Computed values

Zn5Ni2O9 (I41/acd) was studied in r2SCAN+U, where its shear modulus equals 72 GPa and its Young's modulus equals 189 GPa.